At the r2SCAN level, La3TbO6 (R-3, rhombohedral) (remark: 4f levels left out) shows a calculated energy gap of 4.24 eV. At the HSE06, intrinsic part, bands filled at 300 K level, nevskite (bismuth monoselenide) shows a spin-Hall conductivity (SHC) at the HSE06 level of 185 ħ/e S/cm and a collinear spin Hall conductivity from HSE06 with spins parallel to the spin current of 101 ħ/e S/cm.